crystal & space group & functional & maximum zone-centre vibrational frequency of the computational cell [cm⁻¹] \\
\hline
CsBaBi & #129 & optB88-vdW & 106.7 \\